compound; case; method; result
WO3(C6H4O2)(H2O)²⁻ (aq); "distorted octahedral, singlet, ligand bound by 2 phenolic O; ligand, in any protonation state: catecholate"; ωB97M-V/SMD//B3LYP-D4 with no outer waters; "intrinsic atomic orbital partial charge on tungsten 1.97 e; intrinsic atomic orbital charge on the catecholate ligand -1.32 e; avg. O(oxo) IAO charge -0.91 e; aqua ligand charge (IAO) 0.08 e; highest IAO charge on any H atom 0.418 e"
WO2Cl2(OH)2²⁻ (aq); distorted octahedron, spin multiplicity 1; ωB97M-V/SMD//B3LYP-D4 with no outer waters; "intrinsic atomic orbital partial charge on tungsten 1.95 e; average IAO charge per Cl ligand -0.75 e; avg. O(oxo) IAO charge -0.75 e; mean IAO partial charge on the OH ligands -0.48 e; highest IAO charge on any H atom 0.387 e"